GaAlNP [P3m1], +3% axial strain in the [0001] direction
functional: PBEsol
elastic strain energy: 9.399 meV per atom
σ_uniaxial (tensile > 0): 6.650 GPa

Hf3ZrO8 [Pmm2], (010)-plane biaxial strain: -1.5%
functional: PET-OMat-S+D3(BJ) (machine-learned potential)
elastic strain energy: 4.779 meV per atom
half-trace of the in-plane stress tensor (compression negative): -4.715 GPa

NaLi2CuTiSe4 [P-42m], (001)-plane biaxial strain: -2%
functional: PBE
elastic strain energy: 3.319 meV per atom
half-trace of the in-plane stress tensor (compression negative): -1.030 GPa

W3MoS3Se5 [P3m1], -2.4% biaxial strain in the (0001) plane
functional: CHGNet 0.3.0+D3(BJ) (machine-learned potential)
elastic strain energy: 13.52 meV per atom
half-trace of the in-plane stress tensor (compression negative): -4.880 GPa

NaNbN2 [R-3m], -1% axial strain in the [1-100] direction
functional: MACE-MPA-0 (machine-learned potential)
elastic strain energy: 1.167 meV per atom
σ_uniaxial (tensile > 0): -3.054 GPa

Co3NiC2 [Pm], biaxially strained by +2.4% in the (001) plane, cell otherwise fixed
functional: PBEsol
remark: doubtful
elastic strain energy: 17.97 meV per atom

LiSb2 [Cmcm], (100)-plane biaxial strain: +0.75%
functional: PET-OMat-S (machine-learned potential)
elastic strain energy: 0.582 meV per atom
half-trace of the in-plane stress tensor (compression negative): 0.505 GPa

Fe3C [Pnma], biaxially strained by -2.4% in the (001) plane, cell otherwise fixed
functional: PET-OMat-S (machine-learned potential)
elastic strain energy: 12.66 meV per atom
half-trace of the in-plane stress tensor (compression negative): -8.691 GPa

Ni3Al5 [P4/mmm], biaxially strained by +2% in the (001) plane, cell otherwise fixed
functional: EAM (force field)
remark: doubtful: it relaxed to a cell whose proportions differ from the given one's by over 8%
elastic strain energy: 8.431 meV per atom
half-trace of the in-plane stress tensor (compression negative): 5.221 GPa

HfGe2Si3N8 [Cm], +1.6% axial strain in the [001] direction
functional: PBEsol
elastic strain energy: 2.883 meV per atom
σ_uniaxial (tensile > 0): 6.019 GPa

RhCo3 [Cmmm], biaxially strained by +1.6% in the (010) plane, cell otherwise fixed
functional: PBE
remark: doubtful
elastic strain energy: 8.090 meV per atom

SrZn2Sb2 [P-3m1], +3% axial strain in the [11-20] direction
functional: SevenNet-l3i5 (machine-learned potential)
elastic strain energy: 3.598 meV per atom
σ_uniaxial (tensile > 0): 1.358 GPa

antiferrodistortive SrTiO3, +1% axial strain in the [001] direction
functional: PBEsol
elastic strain energy: 0.984 meV per atom
σ_uniaxial (tensile > 0): 2.631 GPa

MoCo2 [Fd-3m], -0.75% axial strain in the [001] direction
functional: EAM (force field)
elastic strain energy: 0.337 meV per atom
σ_uniaxial (tensile > 0): -1.100 GPa

BiSb3S6, freestanding sheet, +2% in-plane uniaxial strain perpendicular to the shortest lattice vector
functional: PET-MAD-S 1.6 (machine-learned potential)
elastic strain energy: 0.553 meV per atom
2D uniaxial stress σ (positive in tension): 0.206 N/m

Pd2NiGe2Si [P-4m2], -1.2% biaxial strain in the (001) plane
functional: SevenNet-l3i5 (machine-learned potential)
elastic strain energy: 1.187 meV per atom
half-trace of the in-plane stress tensor (compression negative): -1.054 GPa